Computed values

| compound | symmetry | system | method | remark | result |
|---|---|---|---|---|---|
| (001)-oriented Pt7InSi2 surface | I4/mmm | - | DFT (r2SCAN) | on the Pt side of (001), next to Pt | dissociation barrier of adsorbed H2S (r2SCAN) 0.06 eV; adsorption energy ΔE_ads of H2S dissociated into neighboring fragments, calculated with r2SCAN -1.93 eV; r2SCAN transition-state energy for H2S dissociation -0.87 eV |
| PrNiIn | P-62m | (11-21) surface | DFT (r2SCAN) | on the PrNi side of (11−21), S next to Ni and Pr, H to Pr | dissociation barrier of adsorbed H2S (r2SCAN) 0.09 eV; r2SCAN transition-state energy for H2S dissociation -0.74 eV |
| (010)-oriented YPd6Hg5 surface | Cmmm | - | DFT (r2SCAN) | on (010), next to Pd | dissociation barrier of adsorbed H2S (r2SCAN) 0.50 eV; kinetic barrier to dissociative adsorption of H2S gas with the r2SCAN meta-GGA 0.03 eV; r2SCAN transition-state energy for H2S dissociation 0.027 eV |
| CeNiB4 | I4/mmm | (111) surface | DFT (r2SCAN) | on (111), S next to Ce and Ni, H to Ni | dissociation barrier of adsorbed H2S (r2SCAN) 0.15 eV; r2SCAN transition-state energy for H2S dissociation -0.504 eV |
| (114)-oriented ZrAl3-type Pd3In surface | I4/mmm | - | DFT (r2SCAN) | on (114), next to Pd | dissociation barrier of adsorbed H2S (r2SCAN) 0.15 eV; adsorption energy ΔE_ads of H2S dissociated into neighboring fragments, calculated with r2SCAN -1.24 eV; r2SCAN transition-state energy for H2S dissociation -0.658 eV |
| (111)-oriented FePd6Au surface | Fm-3m | - | DFT (r2SCAN) | on the FePd3 side of (111), S next to Fe and Pd, H to Pd | dissociation barrier of adsorbed H2S (r2SCAN) 0.00 eV; r2SCAN transition-state energy for H2S dissociation -0.778 eV; adsorption energy ΔE_ads of H2S dissociated into neighboring fragments, calculated with r2SCAN -1.70 eV |
| Zr6PtBi2 | P-62m | (0001) surface | DFT (r2SCAN) | on the Zr3Pt side of (0001), nearest to Zr | dissociation barrier of adsorbed H2S (r2SCAN) 0.09 eV; r2SCAN transition-state energy for H2S dissociation -0.951 eV |
| (11-3)-oriented ZrNi3Si2 surface | C2/m | - | DFT (r2SCAN) | on (11−3), S nearest to Zr, H to Ni | dissociation barrier of adsorbed H2S (r2SCAN) 0.14 eV; r2SCAN transition-state energy for H2S dissociation -0.825 eV |